Computed values

Formula & Space group & System & observed & Functional & Remark & Formation energy [eV per atom] \\
\hline
zinc sulphide (ZnS) & P3m1, No. 156 & - & ZnS (β, F-43m): formation enthalpy -203 kJ/mol & PET-OMat-S (machine-learned potential) & - & -0.82 \\
Pb$_2$ZrSnO$_6$ & P4/mmm, No. 123 & - & - & LDA & doubtful: it includes the strain energy of another functional's geometry & -2.29 \\
Ge2TeSe & Pmc21 & - & - & LDA & doubtful: it includes the strain energy of another functional's geometry & -0.09 \\
half-Heusler ZrCoSb & F-43m & - & - & PBE & - & -0.74 \\
AgCuCl2 & R-3m & - & - & PET-OMat-S (machine-learned potential) & - & -0.46 \\
TiSnNbSe6 & Cm & - & - & r2SCAN & doubtful: it includes the strain energy of another functional's geometry & -0.84 \\
Ge2Sb2Se5 & Cm & - & - & r2SCAN & - & -0.19 \\
ReSeTe & R3m, No. 160 & - & - & r2SCAN+rVV10 & doubtful: it includes the strain energy of another functional's geometry & 0.09 \\
CsAsO2 & P63/mmc & - & - & MACE-MPA-0 (machine-learned potential) & - & -0.97 \\
NaLiTa$_2$O$_6$ & R3, No. 146 & - & - & PBE & doubtful: it includes the strain energy of another functional's geometry & -2.64 \\
Pb$_2$AlTaO$_6$ & P4/mmm, No. 123 & - & - & PBEsol & doubtful: it includes the strain energy of another functional's geometry & -2.37 \\
PtSSe & - & sheet & - & PBE & - & -0.38 \\